DFT results

[rev-vdW-DF2] trigonal Ga2Na2Se3Te (P3m1, trigonal), same cell size and shape as In2Ga2Se3Te: theoretical band gap = 0.00 eV
[hybrid DFT (HSE06)] Ba2SrWO6 (R-3), +1% uniaxial strain along [0001], other dimensions held: theoretical band gap = 4.44 eV
[DFT (r2SCAN)] monoclinic Hf3CN2 (P21/m, monoclinic), biaxially strained by -1% in the (001) plane: theoretical band gap = 0.00 eV
[MS2] ordered SnS0.5Se1.5, 2D form (remark: doubtful): ionization energy = 6.14 eV
[DFT (r2SCAN)] tetragonal Al2GaScN4 (P4/mmm, tetragonal) (remark: without LO-TO splitting): highest optical phonon frequency at Γ = 794 cm-1
[PET-OMAD-S (machine-learned potential)] Y2Ga2AlInN6 (P1), +1.5% uniaxial strain along [001]: E_strained − E_unstrained = 1.337 meV atom⁻¹, uniaxial stress (tension positive) = 2.077 GPa
[MACE-MPA-0 (machine-learned potential)] cubic VRb4S4 (P-43m, cubic), (110)-plane biaxial strain: +2%, cell clamped out of plane: E_strained − E_unstrained = 1.388 meV atom⁻¹, average in-plane stress (tensile positive) = 0.323 GPa
[DFT-PBE] hexagonal AgNi (P-6m2, hexagonal): average volume per atom = 14.4 Å^3/atom
[DFT (LDA)] tetragonal ordered Ge0.5Si0.5C (P-4m2, tetragonal), biaxially strained by -0.75% in the (001) plane: average volume per atom = 10.8 Å^3/atom
[DFT (LDA)] monoclinic Cu3AuGe4 (P2/m, monoclinic), +3% [100] uniaxial strain, lateral dimensions fixed: D(E) averaged from about 0.2 eV below to about 0.2 eV above EF = 0.361 states/eV per atom
[DFT-PBEsol] tetragonal NiTiSi2 (P4/mmm, tetragonal), biaxially strained by -1.5% in the (001) plane: out-of-plane strain ε⊥ for the (001) orientation = 1.279 %
[DFT-PBEsol] tetragonal LiFeOS (P4/nmm, tetragonal) (remark: not the ground state): magnetic moment per atom = 1.06 μ_B/atom
[r2SCAN+rVV10] orthorhombic GaB2N3 (Fmm2, orthorhombic): average volume per atom = 10.2 Å^3/atom
[DFT-PBEsol] HfTi2NiSi4 (Pm), at 15 GPa: volumetric change = -9.816 %
[DFT-PBEsol] cubic perovskite AlLaO3, -4.5% [111] uniaxial strain, lateral dimensions fixed: avg. NN distance rNN = 2.009 angstrom, distance from aluminum to the closest atom in its first coordination shell = 1.862 angstrom, largest Al–ligand distance in the first coordination shell = 1.862 angstrom
[DFT (LDA)] hexagonal CdPbS2 (P-6m2, hexagonal) (remark: doubtful): D(E) averaged from about 0.2 eV below to about 0.2 eV above EF = 0.217 states/eV per atom